According to r2SCAN+rVV10, the etch step (*N)2(*NH)Si(OH) + HF(g) + NH3(g) → (*N)2(*NH)SiF + H2O(g) + NH3(g) (HF replacing OH, with NH3 as the proton's relay) on β-phase Si3N4 (0001) surface functionalized with OH at 6.0 groups/nm² and NH at 6.0 groups/nm² (cell area 1.50 nm²) (remark: not checked against measurements; a proton is already shared or passed in the adsorbed state; the surface is metastable, as it has a lower form) has a coadsorption energy E_coads of both reactant molecules (negative = bound) of -1.58 eV.